{"formula": "Sr-Ca-Zn-Bi compound SrCaZnBi2", "sg": "Cmc21, #36", "xc": "r²SCAN+rVV10", "averaged Sr self-IFC [N/m]": 49, "averaged Ca self-IFC [N/m]": 70, "averaged Zn self-IFC [N/m]": 58, "averaged Bi self-IFC [N/m]": 85}
{"formula": "Ca2VO4Cl", "sg": "Pbcm, #57", "xc": "DFT-r2SCAN", "averaged Ca self-IFC [N/m]": 101, "averaged V self-IFC [N/m]": 845, "averaged O self-IFC [N/m]": 242, "averaged Cl self-IFC [N/m]": 53}